When an O atom (bonded to 2 In and 2 Zn at 1.96 to 2.12 Å) in amorphous In-Ga-Zn-O (In:Ga:Zn = 4:2:3) (pristine, quenched model 4) is calculated with LAK on r2SCAN geometries (remark: such values missed their lab check; a learned potential made the glass), the C_Q (e²qQ/h) of ¹⁷O is -1.54 MHz.
We ran DFT-r2SCAN on an O atom (bonded to 1 In, 1 Ga and 1 Zn; 2.97 Å from the defect) at an O vacancy holding one H (charge +1; as H on metal; the missing O was bonded to 3 In and 1 Zn; nearest metals Zn at 2.1 Å, In at 2.1 Å, In at 2.6 Å, In at 2.8 Å and Ga at 3.0 Å) in InGaZnO4 in the amorphous phase (remark: such values missed their lab check; a learned potential made the glass; the structure isn't a minimum in HSE06) and found that its C_Q (e²qQ/h) of ¹⁷O is 5.16 MHz and its asymmetry η_Q of the quadrupole coupling tensor is 0.74.
When an O atom (bonded to 3 In at 2.10 to 2.18 Å) in non-crystalline In-Ga oxide of metal composition In:Ga = 1:1 (pristine, quenched model 4) is calculated with r2SCAN with semicore states (remark: such values missed their lab check; a learned potential made the glass), the C_Q (e²qQ/h) of ¹⁷O is 5.64 MHz.
When an O atom (bonded to 3 Ga; 3.17 Å from the defect) at an O vacancy holding one H (charge -1; as H on metal; the missing O was bonded to 3 Ga; nearest metals Ga at 1.6 Å, In at 1.8 Å, Ga at 2.1 Å, Ga at 3.1 Å and Ga at 3.4 Å) in amorphous In-Ga oxide (In:Ga = 1:5) is calculated with DFT-r2SCAN (remark: such values missed their lab check; a learned potential made the glass; metals trap two of the electrons, and in HSE06 such forms are almost never as stable as charge +1), the C_Q (e²qQ/h) of ¹⁷O is 6.15 MHz and the asymmetry η_Q of the quadrupole coupling tensor is 0.04.
We ran DFT-r2SCAN on an O atom (bonded to 2 Ga and 1 Zn; 2.60 Å from the defect) at an O vacancy holding one H (charge +1; as H on metal; the missing O was bonded to 2 Ga and 1 Zn; nearest metals Ga at 1.8 Å, Ga at 2.1 Å, Ga at 3.2 Å, Zn at 3.4 Å and Zn at 3.4 Å) in amorphous In-Ga-Zn-O (In:Ga:Zn = 1:1:2) (remark: such values missed their lab check; a learned potential made the glass; includes a lasting rearrangement of the glass) and found that its C_Q (e²qQ/h) of ¹⁷O is 5.14 MHz and its asymmetry η_Q of the quadrupole coupling tensor is 0.58.
We ran DFT-r2SCAN on an O atom (bonded to 3 In and 1 Ga at 1.86 to 2.39 Å) in amorphous In-Ga-Zn-O (In:Ga:Zn = 5:1:3) (pristine, quenched model 2) (remark: such values missed their lab check; a learned potential made the glass; the sign means little, as η is near 1) and found that its C_Q (e²qQ/h) of ¹⁷O is -1.75 MHz and its asymmetry η_Q of the quadrupole coupling tensor is 0.93.
We ran HSE06 on r2SCAN geometries on an O atom (bonded to 1 In, 1 Ga and 2 Zn at 1.88 to 2.18 Å) in amorphous In-Ga-Zn-O (In:Ga:Zn = 2:2:1) (pristine, quenched model 5) (remark: such values missed their lab check; a learned potential made the glass) and found that its C_Q (e²qQ/h) of ¹⁷O is 2.68 MHz.
When an O atom (bonded to 3 Ga; 2.50 Å from the defect) at an O vacancy (charge +2; the missing O was bonded to 1 In and 2 Ga; nearest metals Ga at 2.2 Å, In at 2.3 Å, Ga at 2.4 Å, Ga at 3.4 Å and Zn at 3.5 Å) in amorphous In-Ga-Zn oxide (In:Ga:Zn = 2:3:1) is calculated with LAK on r2SCAN geometries (remark: such values missed their lab check; a learned potential made the glass), the C_Q (e²qQ/h) of ¹⁷O is 5.68 MHz.
We ran HSE06 on r2SCAN geometries on an O atom (bonded to 1 In and 3 Zn at 1.92 to 2.20 Å) (the lower in coupling of 2 such) in non-crystalline In-Zn oxide of metal composition In:Zn = 1:3 (pristine, quenched model 3) (remark: such values missed their lab check; a learned potential made the glass) and found that its C_Q (e²qQ/h) of ¹⁷O is 2.15 MHz.
When an O atom (bonded to 1 In and 3 Zn at 1.97 to 2.12 Å) in amorphous In-Ga-Zn-O (In:Ga:Zn = 1:3:2) (pristine, quenched model 1) is calculated with LAK on r2SCAN geometries (remark: such values missed their lab check; a learned potential made the glass), the C_Q (e²qQ/h) of ¹⁷O is 1.31 MHz.
When an O atom (bonded to 1 In, 1 Ga and 1 Zn; to 2 In, 1 Ga and 1 Zn without the defect; 3.67 Å from the defect) at interstitial H (charge -1; as a hydroxyl; nearest metals In at 2.6 Å, Ga at 2.6 Å, In at 2.6 Å, Ga at 2.9 Å and Ga at 3.3 Å) in amorphous In-Ga-Zn-O (In:Ga:Zn = 1:2:1) is calculated with LAK on r2SCAN geometries (remark: such values missed their lab check; a learned potential made the glass; metals trap two of the electrons, and in HSE06 such forms are almost never as stable as charge +1; includes a lasting rearrangement of the glass; the sign means little, as η is near 1), the C_Q (e²qQ/h) of ¹⁷O is -3.68 MHz.
We ran DFT-r2SCAN on an O atom (bonded to 2 In and 1 Zn at 1.99 to 2.09 Å) in amorphous In-Ga-Zn-O (In:Ga:Zn = 3:1:1) (pristine, quenched model 2) (remark: such values missed their lab check; a learned potential made the glass; the sign means little, as η is near 1) and found that its C_Q (e²qQ/h) of ¹⁷O is 2.60 MHz and its asymmetry η_Q of the quadrupole coupling tensor is 0.92.
When an O atom (bonded to 1 In and 2 Ga at 1.82 to 2.12 Å) in amorphous In-Ga oxide (In:Ga = 1:2) (defect-free, quenched sample 2) is calculated with LAK on r2SCAN geometries (remark: such values missed their lab check; a learned potential made the glass), the C_Q (e²qQ/h) of ¹⁷O is 4.75 MHz.
We ran LAK on r2SCAN geometries on an O atom (bonded to 4 In; to 3 In without the defect; 3.33 Å from the defect) at an O vacancy (charge 0; the missing O was bonded to 3 In; nearest metals In at 1.8 Å, In at 1.8 Å, In at 2.5 Å, In at 3.4 Å and In at 3.7 Å) in amorphous In2O3 (remark: such values missed their lab check; a learned potential made the glass) and found that its C_Q (e²qQ/h) of ¹⁷O is 3.30 MHz.
We ran HSE06 on r2SCAN geometries on an O atom (bonded to 3 In and 1 Zn; to 2 In and 1 Zn without the defect; 2.76 Å from the defect) at an O vacancy (charge 0; the missing O was bonded to 2 In and 2 Zn; nearest metals In at 1.3 Å, In at 1.8 Å, Zn at 2.3 Å, Zn at 2.7 Å and Ga at 3.5 Å) in amorphous In-Ga-Zn-O (In:Ga:Zn = 2:1:1) (remark: such values missed their lab check; a learned potential made the glass; includes a lasting rearrangement of the glass) and found that its C_Q (e²qQ/h) of ¹⁷O is -1.68 MHz.
When an O atom (bonded to 2 In and 2 Zn at 1.91 to 2.29 Å) in amorphous In-Ga-Zn-O (In:Ga:Zn = 3:1:2) (pristine, quenched model 4) is calculated with LAK on r2SCAN geometries (remark: such values missed their lab check; a learned potential made the glass; the sign means little, as η is near 1), the C_Q (e²qQ/h) of ¹⁷O is 1.75 MHz.